| Formula | Symmetry | Case | Method | Remark | Result |
|---|---|---|---|---|---|
| gas-phase reaction HfI4 + Si(O)(OSiH3)2 → Hf(OSiI(OSiH3)2)I3 | - | second reactant: a molecular model of a silanone, which is an Si=O; surface modeled: silica | collision theory for hard spheres 5 Å across | not checked against measurements; no saddle was found, and the real rate may be far lower | upper limit to log₁₀ k at 100 °C (high-pressure limit, k in cm³ molecule⁻¹ s⁻¹) -9.7; upper limit to log₁₀ k at 200 °C (high-pressure limit, k in cm³ molecule⁻¹ s⁻¹) -9.6; upper limit to log₁₀ k at 300 °C (high-pressure limit, k in cm³ molecule⁻¹ s⁻¹) -9.6; upper limit to log₁₀ k at 400 °C (high-pressure limit, k in cm³ molecule⁻¹ s⁻¹) -9.6 |
| gaseous aniline | - | C atom (bonded to N and 2 C), isolated, in vacuum | RPBE ΔSCF on r²SCAN+rVV10 geometries | - | C 1s binding energy (referenced to the vacuum level, calibrated to one measured line) 291.19 eV; EB(C 1s) − EB(C 1s of C bonded to 4 H in gas-phase CH4) 0.35 eV |
| ZrO2(-111) (monoclinic, hydroxylated, bridging OH at 4.5 nm⁻²) | - | O atom (in C6H18N3O3Zr; bonded to H and O; accepting an H bond from O, donating an H bond to O) of the adsorbed product of the step O-Zr(NMe2)3* + O3 → O-Zr(NMe2)2(NMeCH2-OOOH)* (earlier: Zr(NMe2)4 binds at O-H and loses NMe2 as HNMe2), adsorbed at a surface density of 0.75 × 10¹⁴ per cm² | r²SCAN on r²SCAN+rVV10 geometries | the product may have lower forms; less sure, as electrons probably drifted into a level that the hole pulls down | QTAIM charge of O in the presence of the core hole, including the hole's charge -0.48 e; gain in QTAIM electron population of the adsorbate due to the core hole (exaggerates the charge transfer) 0.20 |
| second transition state in the aqueous cleavage of the Ge-Ge bond of GeH(GeH3)(OH)-GeH3 (a cluster model of germanium) by F⁻ | - | 3 further explicit waters, etchant at 1 mol/L, direct path with no adduct; at this point: H transfer | ωB97M-V/SMD//B3LYP-D4 | - | charge of the central Ge in Knizia's intrinsic atomic orbital scheme 1.07 e; IAO partial charge of the leaving germanium atom -0.08 e |
| surface reaction between WF5* and AlH3F* giving WHF5* and AlH2F* on tungsten (110) | - | - | rev-vdW-DF2 | this method missed its lab check; only an estimate, as no saddle converged; further bonds break past the saddle | Ea relative to separately adsorbed reactants 0.97 eV |
| zinc-blende Si0.5Ge0.5 | - | Re-on-Si substitution (Re_Si), chemically ordered alloy, total spin moment of 1 μ_B in the 0 charge state and 0 μ_B in the -1 charge state | HISS | from an extrapolated curve; such barriers missed their lab check, and real ones can be far lower | classical barrier to hole trapping by the defect in charge state -1, from configuration-coordinate curves 2.37 eV |
| gas-phase electron-impact dissociative ionization ZrF(OH)2 + e⁻ → F⁺ + Zr(OH)2 + 2e⁻ | - | - | CCSD(T)//ωB97X-D3(BJ) | not checked against measurements; a ground state's spin is unsure | thermodynamic energy threshold E_thr at 0 K 24.34 eV |
| O-terminated TiN(111) with 1 ML O on the sites of the next N layer and H on 1/3 of the O atoms | - | tricarbonyl(trimethylenemethane)ruthenium adsorbed on a full inhibitor layer of trimethoxy(propyl)silane (bound by Si(nPr)(OMe)3 + H* → SiC5H13O2* + CH4O; 1.8 per nm²), simulation cell cross-section 1.62 nm² | r²SCAN+rVV10 | - | nearest-neighbor distance from the molecule's C to inhibitor H 2.65 Å; vertical distance of the precursor's Ru above the undisturbed layer's highest heavy atom 0.6 Å; net molecular charge in the adsorbed state (Bader partitioning) 0.00 e |
| ZrSiO4 | I41/amd | Sb on Zr's site | r²SCAN with HSE06 band edges | a further charge may be stable; this method missed its lab check | highest stable defect charge state 1 e; lowest charge state that is stable -1 e |
| gas-phase reaction Li(NMe2) → Li + NMe2 | - | - | ωB97M(2)//PBE0-D3(BJ) | not checked against measurements | DH_298 (bond dissociation enthalpy) 237.1 kJ/mol |
| gas-phase DEA reaction InI2 + e⁻ → InI + I⁻ | - | - | B2GP-PLYP-D3(BJ)//ωB97X-D3(BJ) | not checked against measurements | thermodynamic energy threshold E_thr at 0 K -1.92 eV |
| L12 CuAu3 | - | r2SCAN-optimized geometry | LAK | - | ρ₀λ product (constant mean free path approximation) 9.72 ×10⁻¹⁶ Ω m² |
| gaseous Ru(allyl)2 | - | name: bis(allyl)ruthenium | ωB97M-V without VV10//ωB97X-D3(BJ) | a ground state's spin is unsure | dipole moment 0.36 D |
| gas-phase ion-pair formation e⁻ + Al(NEt2)3 → Al(NEt2)2⁻ + NEt2⁺ (rearranged) + e⁻ | - | - | B2GP-PLYP-D3(BJ)//ωB97X-D3(BJ) | not checked against measurements | thermodynamic energy threshold E_thr at 0 K 7.92 eV |
| capture of a free electron by vapor-phase BCl2(OSiH3) with dissociation to BCl2⁻ + SiH3O | - | - | r²SCAN-D4//ωB97X-D3(BJ) | not checked against measurements | thermodynamic energy threshold E_thr at 0 K 4.96 eV |
| nitrogen incorporated in place of oxygen in a low-density amorphous InGaZnO4 network (mass density 5.53 g/cm³) | - | oxygen position formerly bound to gallium (1.87 Å) and indium (2.11, 2.24, 2.42 Å), electron chemical potential at the CBM, atomic references ½N2 and ½O2 | HISS | a learned potential made the glass; not checked against measurements, and a related check on crystals missed; one site in one model | E_f (q = -1) 3.64 eV |
| reaction cyclo[C(CH3)CH2CH2CHCH]* → MeCpH* + H* on Al/Sc-terminated Al3Sc(111) | - | MeCpH: 1-methylcyclopentadiene | harmonic transition-state theory on rev-vdW-DF2 | this method missed its lab check on barriers | log10 of the forward rate coefficient in s⁻¹ at 200 °C 7.2; log10 of the forward rate coefficient in s⁻¹ at 300 °C 8.3; log10 of the forward rate coefficient in s⁻¹ at 400 °C 9.1; log10(k_rev/s⁻¹) at 300 °C, per site at unit coverages 6.3 |
| amorphous In-Zn-O with In:Zn = 1:5 | - | 60 Zn atoms, melt-quench model no. 2, without defects | r²SCAN | not checked against measurements; a learned potential made the glass | mean initial-state ΔEB(Zn 1s) for the 47 sites with Zn–O coordination number 4 (zero at the mean of all Zn sites) 0.04 eV; mean initial-state ΔEB(Zn 1s) for the 12 sites with Zn–O coordination number 5 (zero at the mean of all Zn sites) -0.23 eV |
| Ta_Hf at the 180° domain wall on (010) in polar orthorhombic Hf0.5Zr0.5O2 (space group Pca2_1) | - | no reversal of the tetragonal pattern, no shift between polar layers, [001]-ordered alternating cation planes, defect charge +1 e, site (0, 0, 0) in the nonpolar parent cell, areal defect density on the wall 1/(53 Å²) | HSE06 on r²SCAN+rVV10 geometries | not checked against measurements; uncorrected for its images' field, which can attract the wall | energy of attraction between the defect and the domain wall (negative if they repel) 0.192 eV; unsigned energy difference of the defect between the two domains 0.001 eV |
| o-HfO2 | Pca21, No. 29 | Lu-on-Hf substitution (Lu_Hf), M_tot = 1 μ_B at q = 0, M_tot = 0 μ_B at q = -1 | DD-r²SCAN | the same atoms are lower as another defect; the host itself traps this carrier about as well | (0/1−) level relative to the valence band maximum 0.98 eV; (0/1−) level's depth below the conduction band minimum 5.90 eV |
| a-InGaZnO (In:Ga:Zn = 3:1:2) | - | In atom (neighbours O at 2.03, 2.24, 2.25 and 2.28 Å; H at 1.74 Å; nearest metal Zn at 2.99 Å; 1.74 Å from the defect) at interstitial H (charge -1; as H on metal; nearest metals In at 1.7 Å, Zn at 2.4 Å, Zn at 2.4 Å, Zn at 2.5 Å and In at 2.8 Å) | r²SCAN | such values missed their lab check, which had only other elements; a learned potential made the glass; usually not the lowest form at this charge | ¹¹⁵In C_Q -418 MHz; electric-field-gradient (EFG) asymmetry η 0.36 |
| a 3-layer stack of H-MoTe2 in AbA BaB AbA stacking | - | sites lettered from the bottom, anions in capitals | r²SCAN+rVV10 | not checked against measurements | site-averaged electrostatic potential difference φ_2 − φ_1 (layers indexed bottom to top) 6.5 mV; 2D electron density gained by layer 2 from layer 1 beneath it -0.12 ×10¹² cm⁻²; site-averaged electrostatic potential difference φ_3 − φ_2 (layers indexed bottom to top) -6.5 mV; 2D electron density gained by layer 3 from layer 2 beneath it 0.12 ×10¹² cm⁻² |
| gaseous Hf(CH2tBu)Cl3⁻ | - | doublet, anion of: trichloro(neopentyl)hafnium | ωB97X-D3(BJ) | - | Hf–C distance (center to ligand) 2.266 Å; Hf–Cl distance (center to ligand) 2.435 Å; smallest carbon–hafnium–chlorine angle 94 deg; widest angle at hafnium between Hf–C and Hf–Cl bonds 129 deg; smallest angle subtended at hafnium by two bonded chlorine atoms 98 deg; maximum Cl-Hf-Cl angle 150 deg |
| gas-phase reaction MnCp(CO)2(NCMe) → MnCp(CO)2 + MeCN | - | NCMe: acetonitrile | ωB97M-V//PBE0-D3(BJ) | this method missed its lab check; unsure, as CCSD(T) disagrees; a ground state's spin is unsure | DH_298 (bond dissociation enthalpy) 100.6 kJ/mol; reaction Gibbs energy, ΔrG, at T = 298 K and p = 1 bar 49 kJ/mol; reaction Gibbs energy, ΔrG, at T = 500 K and p = 1 bar 13 kJ/mol; reaction Gibbs energy, ΔrG, at T = 700 K and p = 1 bar -24 kJ/mol |